Computed values

compound & space group & theory & remark & highest optical phonon frequency at Γ [cm-1] \\
\hline
CaZrTeO$_6$ & P312, No. 149 & BEEF-vdW & without LO-TO splitting & 638 \\